Xe in Fm-3m / r²SCAN+D3(BJ) / energy with respect to the hexagonal close-packed structure: 0.02 meV per atom
Kr in No. 229 / PET-OMat-S (machine-learned potential) (remark: doubtful: it includes the strain energy of another functional's geometry) / energy with respect to the hexagonal close-packed structure: 0.61 meV per atom
fcc Ar in No. 225 / CHGNet 0.3.0+D3(BJ) (machine-learned potential) / energy with respect to the hexagonal close-packed structure: 0.01 meV per atom